At the HSE06 level, KAuSeS in Pmc21 (remark: doubtful: it includes the strain energy of another functional's geometry) shows a mixing energy relative to KAuSe₂ and KAuS₂ in the P4/mbm structure of 4.375 meV per atom.